Calculated properties

An N atom (bonded to H and 2 C, and to Ru of the surface) of intact adsorbed HNMe2 on pristine Ru(0001) (adsorbed at an areal density of 0.99/nm²) was studied in RPBE ΔSCF on r²SCAN+rVV10 geometries (remark: its lab check passed, but had no case like this), where its N 1s core-level binding energy relative to E_F (calibrated against one experimental peak) equals 399.91 eV.